Calculated properties

1. Cu4Sc2YSi4 (Immm): r²SCAN elastic constant C44 83.1 GPa, elastic constant C55 81.6 GPa, elastic constant C66 108 GPa
2. C4H14Cl2N2O (C2/c): r2SCAN+rVV10 (remark: elastically unstable) elastic constant C46 3.1 GPa
3. In3MgSr2 (Cm): r²SCAN elastic constant C46 7.2 GPa
4. titanium pyroarsenate (TiAs2O7) (P21/c): r²SCAN elastic constant C46 9.6 GPa
5. Na3Th(PO4)(P2O7) (P-1): r²SCAN elastic constant C11 123 GPa, elastic constant C12 43.2 GPa, elastic constant C13 71.8 GPa, elastic constant C22 104 GPa, elastic constant C23 38.2 GPa, elastic constant C33 102 GPa
6. Zr2SeS3 (C2/m): r2SCAN+rVV10 elastic constant C11 40.3 GPa, elastic constant C12 18.3 GPa, elastic constant C13 40.8 GPa, elastic constant C22 131 GPa, elastic constant C23 18.9 GPa, elastic constant C33 57.8 GPa
7. MnRuRhGa (F-43m): r²SCAN elastic constant C11 321 GPa, elastic constant C12 157 GPa, elastic constant C44 140 GPa
8. AlGaMgO4 (P4122): r²SCAN elastic constant C11 374 GPa, elastic constant C12 91.0 GPa, elastic constant C13 149 GPa, elastic constant C33 316 GPa, elastic constant C44 143 GPa, elastic constant C66 83.9 GPa
9. InRh3Mg2 (Cmmm): r²SCAN elastic constant C11 256 GPa, elastic constant C12 73.8 GPa, elastic constant C13 106 GPa, elastic constant C22 246 GPa, elastic constant C23 105 GPa, elastic constant C33 222 GPa
10. silver zinc phosphate (AgZnPO4) (I-4): r²SCAN elastic constant C16 0.1 GPa
11. RhAgF6 (P-1): r²SCAN elastic constant C45 -0.3 GPa, elastic constant C46 -6.0 GPa, elastic constant C56 -11.6 GPa
12. Sc2GeSe (R-3m): r²SCAN elastic constant C11 140 GPa, elastic constant C12 46.3 GPa, elastic constant C13 51.3 GPa, elastic constant C33 140 GPa, elastic constant C44 63.2 GPa, elastic constant C14 14.3 GPa
13. BiIr2Zr2Sb (Pm): r²SCAN elastic constant C46 0.8 GPa
14. AlAu8Cu2 (C2/m): r²SCAN elastic constant C44 29.4 GPa, elastic constant C55 13.1 GPa, elastic constant C66 40.2 GPa, elastic constant C15 -8.7 GPa, elastic constant C25 10.1 GPa, elastic constant C35 1.1 GPa
15. Bi3In4 (R-3): r2SCAN+rVV10 elastic constant C11 59.0 GPa, elastic constant C12 45.3 GPa, elastic constant C13 38.9 GPa, elastic constant C33 40.0 GPa, elastic constant C44 14.1 GPa, elastic constant C14 -2.4 GPa
16. Sr6Ca7 (R-3m): r²SCAN elastic constant C11 31.8 GPa, elastic constant C12 8.5 GPa, elastic constant C13 4.9 GPa, elastic constant C33 32.8 GPa, elastic constant C44 5.2 GPa, elastic constant C14 -0.3 GPa
17. Re2VO9 (Cmc21): r2SCAN+U+rVV10 elastic constant C44 22.4 GPa, elastic constant C55 25.8 GPa, elastic constant C66 29.7 GPa
18. Pd3In7 (Im-3m): r²SCAN elastic constant C11 156 GPa, elastic constant C12 51.4 GPa, elastic constant C44 39.2 GPa
19. GaSr3P3 (Cmce): r2SCAN+rVV10 elastic constant C44 31.9 GPa, elastic constant C55 24.9 GPa, elastic constant C66 26.6 GPa
20. Pd3Mn (P63/mmc): r²SCAN elastic constant C11 230 GPa, elastic constant C12 135 GPa, elastic constant C13 118 GPa, elastic constant C33 250 GPa, elastic constant C44 36.5 GPa
21. Ga5Co6Ge (Cmmm): r²SCAN elastic constant C11 315 GPa, elastic constant C12 106 GPa, elastic constant C13 146 GPa, elastic constant C22 312 GPa, elastic constant C23 147 GPa, elastic constant C33 255 GPa
22. Mo3V2Ti2 (C2/m): r²SCAN elastic constant C46 8.5 GPa
23. AgPt2RhSc4 (R-3m): r²SCAN elastic constant C11 200 GPa, elastic constant C12 104 GPa, elastic constant C13 97.3 GPa, elastic constant C33 198 GPa, elastic constant C44 47.7 GPa, elastic constant C14 -5.7 GPa
24. Ga2In4La3 (C2/m): r²SCAN elastic constant C46 -3.0 GPa